r2SCAN gives BN [R3m] a directional harmonic mean hole mass ⟨1/mh*⟩⁻¹ of 0.669 m0. PBEsol predicts that InAl4As4Sb [I-4m2] (+1.6% biaxial strain in the (001) plane) has a directional harmonic mean hole mass ⟨1/mh*⟩⁻¹ of 0.169 m0, an energy difference ΔE with respect to the unstrained lattice of 3.567 meV per atom and a half-trace of the in-plane stress tensor (compression negative) of 1.408 GPa. r2SCAN+D3(BJ) gives As4 C5 [No. 161] a directional harmonic mean hole mass ⟨1/mh*⟩⁻¹ of 1.033 m0. r2SCAN+rVV10+SOC predicts that C10H10F6BrN2P [No. 12] (remark: doubtful) has a directional harmonic mean hole mass ⟨1/mh*⟩⁻¹ of 2.396 m0. PBEsol gives Cs2 Ir1 K1 O6 [No. 225] (remark: doubtful) a directional harmonic mean hole mass ⟨1/mh*⟩⁻¹ of 4.996 m0. PBEsol gives Bi1 Br6 Cs1 Mg1 [No. 163] a directional harmonic mean hole mass ⟨1/mh*⟩⁻¹ of 4.075 m0. PBEsol predicts that Ag1 As1 Na2 S4 [No. 82] has a directional harmonic mean hole mass ⟨1/mh*⟩⁻¹ of 2.502 m0. r2SCAN+D3(BJ) predicts that N [P-1] (-1.5% uniaxial strain along [010]) (remark: doubtful) has a directional harmonic mean hole mass ⟨1/mh*⟩⁻¹ of 5.241 m0. LAK gives Sc2O2Se [Immm] a directional harmonic mean hole mass ⟨1/mh*⟩⁻¹ of 1.154 m0. PBEsol predicts that keatite (SiO2) [P43212] (remark: doubtful) has a directional harmonic mean hole mass ⟨1/mh*⟩⁻¹ of 3.191 m0. r2SCAN+rVV10 gives Cl12 Ni1 Ta2 [No. 2] (remark: doubtful) a directional harmonic mean hole mass ⟨1/mh*⟩⁻¹ of 3.672 m0. PBEsol predicts that K2 S7 Se1 Sn4 [No. 1] ((010) in-plane biaxial strain of +1%) has a directional harmonic mean hole mass ⟨1/mh*⟩⁻¹ of 2.289 m0, an energy difference ΔE with respect to the unstrained lattice of 0.537 meV per atom and a half-trace of the in-plane stress tensor (compression negative) of 0.440 GPa. PBEsol+D3(BJ) gives Cl1 F1 Na1 [No. 139] ((110) in-plane biaxial strain of +0.8%) a directional harmonic mean hole mass ⟨1/mh*⟩⁻¹ of 1.799 m0. PBEsol predicts that Ge1 S8 Sc4 Sn1 [No. 160] (in the SnGeSc4Se8 lattice) has a directional harmonic mean hole mass ⟨1/mh*⟩⁻¹ of 0.985 m0. rVV10 gives C3H3BrN2O3 [No. 11] ((100) in-plane biaxial strain of +1%) (remark: doubtful) a directional harmonic mean hole mass ⟨1/mh*⟩⁻¹ of 2.949 m0. HSE06 gives cubic RbTaO3 (in the KTaO3 lattice) (remark: doubtful) a directional harmonic mean hole mass ⟨1/mh*⟩⁻¹ of 1.335 m0. rMS-RPBEl gives scheelite-type CaMoO4 a directional harmonic mean hole mass ⟨1/mh*⟩⁻¹ of 2.263 m0. BLYP+D3 predicts that Al4 Ga1 In1 Se6 [No. 8] ([010]–[001] shear strain: +3.38%) has a directional harmonic mean hole mass ⟨1/mh*⟩⁻¹ of 1.277 m0. PBEsol predicts that Ag2 Br4 Zn1 [No. 39] (remark: doubtful) has a directional harmonic mean hole mass ⟨1/mh*⟩⁻¹ of 1.375 m0. MGGAC predicts that Ge1 I6 Pb2 [No. 166] has a directional harmonic mean hole mass ⟨1/mh*⟩⁻¹ of 0.840 m0. r2SCAN gives Cd3Ga3Si2SbO14 [P321] (remark: doubtful: two programs disagree under PBEsol) a directional harmonic mean hole mass ⟨1/mh*⟩⁻¹ of 3.381 m0. PBEsol gives Ag1 Lu1 S2 [No. 109] a directional harmonic mean hole mass ⟨1/mh*⟩⁻¹ of 0.537 m0. r2SCAN+D3(BJ) gives Al3 As1 In1 P2 Sb1 [No. 8] ((100) in-plane biaxial strain of +2%) a directional harmonic mean hole mass ⟨1/mh*⟩⁻¹ of 0.247 m0. TASK gives ZrMo2O8 [C2/m] (+0.8% uniaxial strain along [001]) a directional harmonic mean hole mass ⟨1/mh*⟩⁻¹ of 2.491 m0.